Calculated properties

[r2SCAN] molybdenum monocarbide (P-6m2), gold on the carbon site, rich limits from the elemental reference phases or the onset of spontaneous vacancy formation, neglecting secondary compound phases (remark: not checked against measurements): heat of solution of bulk gold at the Mo-rich limit = 8.18 eV, heat of solution of bulk gold at the C-rich limit = 8.60 eV
[DD-PBE0 on r2SCAN geometries] amorphous BN (sp²-bonded) containing one interstitial Rh atom, q = -1, EF = Eg/2 above the VBM, average of the lowest-energy sites of all cells (remark: not checked against measurements; the glass is a bond-switching model; the glass settled further in some cells): solution energy with a gas-phase Rh atom as reference = -3.08 eV
[r2SCAN+rVV10 on r2SCAN geometries] interstitial Au in amorphous HfSiO4, in the 0 charge state, mean over the most stable site of each cell (remark: not checked against measurements; a learned potential made the glass): formation energy in the Au-rich limit (bulk Au reference) = 2.40 eV, solution energy with a gas-phase Au atom as reference = -1.42 eV
[r2SCAN] intermetallic Ru2Al3 (I4/mmm), He at a vacancy trap on the Al sublattice, lowest of the inequivalent Al sites, He with 9 Al and 5 Ru neighbours, vacancy formation included, He referenced to He gas, removed Al to the pure element (remark: not checked against measurements): solution energy without ZPE correction = 4.99 eV, dissolution energy including zero-point vibrational energy = 5.08 eV
[r2SCAN+rVV10 on rescaled r2SCAN geometries] dimolybdenum carbide (Pbcn), F at a vacancy trap on the Mo sublattice, F coordination: 3 Mo + 1 C, incl. E_f of the Mo vacancy, μ_F from F2(g), μ_Mo from elemental Mo (remark: not checked against measurements): solution energy without ZPE correction = 0.55 eV, dissolution energy with r2SCAN zero-point correction = 0.58 eV
[r2SCAN] MoN (Pnma), Bi on Mo's site, rich limits set by the pure elements or spontaneous vacancies, ignoring other compounds (remark: not checked against measurements; the perfect host can distort, which makes this less sure): heat of solution of bulk bismuth at the Mo-rich limit = 6.32 eV, heat of solution of bulk bismuth at the N-rich limit = 5.29 eV
[r2SCAN] titanium aluminum nitride (Ti2AlN) (P63/mmc), iron on the titanium site (remark: not checked against measurements): heat of solution of iron (references: bulk Fe and bulk Ti) = 2.49 eV
[r2SCAN] dinickel silicide (Pnma), vanadium on the nickel site, lowest-energy inequivalent site, rich limits bounded by the elemental phases or spontaneous vacancy formation, competing compounds not considered (remark: not checked against measurements): heat of solution of bulk vanadium at the Ni-rich limit = 0.51 eV, heat of solution of bulk vanadium at the Si-rich limit = -0.28 eV
[RPBE on rescaled r2SCAN geometries] titanium disilicide (Cmcm), S at a vacancy trap on the Ti sublattice, S neighboring 8 Si, incl. Ti vacancy formation, μ_S from S2(g), μ_Ti from pure Ti (remark: not checked against measurements): solution energy without ZPE correction = 3.91 eV, dissolution energy with r2SCAN zero-point correction = 3.94 eV
[PBEsol on rescaled r2SCAN geometries] tantalum hemicarbide (P-3m1), nitrogen interstitial, most favorable position, N surrounded by 6 Ta and 2 C atoms, supplied by NH3 decomposition with H2 evolution (remark: not checked against measurements): solution energy without ZPE correction = -0.42 eV, dissolution energy with r2SCAN zero-point correction = -0.82 eV
[PBE0-D3(BJ) on r2SCAN+rVV10 geometries] amorphous LaAlO3, one N2 molecule, at one cell's lowest site, centred 2.43 Å from the nearest atom of the undisturbed glass, closest contact N to O 2.57 Å (remark: not checked against measurements; a learned potential made the glass; bonds of the glass change): E(host + dissolved gas) − E(host) − E(free gas) = 1.10 eV
[PBEsol on r2SCAN geometries] TiTaN2 (I41/amd), Ag on Ta's site, an ordered alloy (remark: not checked against measurements): heat of solution of silver (references: bulk Ag and bulk Ta) = 4.82 eV